First-principles data

## La4FeCuCo2Ge8 (space group Cm)
DFT-r2SCAN results
remark: doubtful: it includes the strain energy of another functional's geometry
mixing energy relative to La₂FeCoGe₄ and La₂CuCoGe₄ in the Amm2 structure: 3.285 meV/atom